First-principles data

* TiRhCuSi2 (I-4m2), on the lattice of ZrRhCuSi2: PBEsol ρ(300 K) 47.8 micro-ohm cm
* Ni2In (Fd-3m): r2SCAN+rVV10 formation energy -0.02 eV/atom
* LiSnAs (P6_3mc): PET-OMAD-S (machine-learned potential) (remark: doubtful: it relaxed to a cell whose proportions differ from the given one's by over 8%) elastic tensor component C11 65.00 GPa, elastic tensor component C12 80.72 GPa, elastic tensor component C13 9.50 GPa, elastic tensor component C33 61.55 GPa, elastic tensor component C44 11.18 GPa
* InGdPtGe2 (I-4m2): MS-PBEl V/N 20.0 Å³ per atom
* FeSnF6 (R-3): r2SCAN (remark: doubtful: the run may have ended in a false, metastable or unconverged electronic or spin state; without LO-TO splitting) ω_max(Γ) 559 cm-1
* CuAlS2 (P6_3/mmc), +2.4% uniaxial strain along [11-20], other dimensions held: r2SCAN static k value 9.4 [observed: unstrained CuAlS2 (I-42d): static permittivity = 7]
* TaTi2InB (P4/mmm): PET-OMat-S (machine-learned potential) V/N 16.5 Å³ per atom
* H4GeNCl3 (R3), at 1 GPa: r2SCAN+rVV10 calculated bandgap energy 1.84 eV
* Pd3PtSn4 (Pm): LDA (remark: doubtful: it includes the strain energy of another functional's geometry) mixing energy relative to PdSn and PtSn in the Pnma structure -7.023 meV per atom
* Mg2ZrTi3O10 (Cm): PBEsol average high-frequency dielectric constant 4.822, direction-averaged n(0) 2.196
* NaSbO2 (C2/c): MACE-MPA-0+D3(BJ) (machine-learned potential) (remark: doubtful: it relaxed to a cell whose proportions differ from the given one's by over 8%) VRH shear modulus G 27.88 GPa, VRH Young's modulus 70.48 GPa, ν_VRH 0.264, longitudinal sound speed in the polycrystalline material 4.231 km s⁻¹, speed of sound (shear waves, polycrystal) 2.396 km s⁻¹, Debye temperature (elastic) 320.9 K
* TiNiGe (P-62m), on the lattice of TiPdGe: r2SCAN mean distance to the closest neighbouring atom 2.568 Å, ⟨d⟩ from the Ni site to its 4 NNs 2.501 Å
* Ti3MoC3N (Amm2): r2SCAN calculated bandgap energy 0.00 eV
* GeSn4SeTe4 (I4mm): PBEsol (remark: doubtful: the cells may differ in a second way, such as a distortion that only some of them made, so their differences needn't come from the stated change) lowest ω_opt(Γ) (< 0 if imaginary) -72.17 cm-1
* Y3Ru2Au (P4/mmm): PBEsol+DMFT largest long-lived d-shell local moment in the paramagnetic state 0.074 μ_B, largest unscreened (instantaneous) d-shell local moment 1.452 μ_B, quasiparticle mass enhancement factor m*/mb 1.080
* Cs4Au2SbP (Amm2): HSE06 calculated bandgap energy 1.58 eV
* Mg2PtO4 (Pbam): PBEsol Debye temperature (elastic) 495.5 K
* ZrCoZn (Cmcm), +1.6% uniaxial strain along [001]: HSE06 calculated bandgap energy 0.00 eV
* SrN6 (Fddd): HSE06 calculated bandgap energy 4.99 eV
* SrLi2GeS2Se2 (C2), +1% biaxial strain in the (001) plane: r2SCAN static k value 9.9
* BaZnGa (P6_3/mmc): AM05 formation energy -0.27 eV/atom
* SnSi13 (R3m): PBEsol calculated bandgap energy 0.00 eV
* CoPt2Pd (P4/mmm): r2SCAN magnetic moment per atom 0.77 μB per atom
* CsC8 (P6/mmm): optB86b-vdW formation energy -0.10 eV/atom [observed: CsC8 (phase not stated): formation enthalpy = -0.0973 eV/atom (from graphite and excess metal)]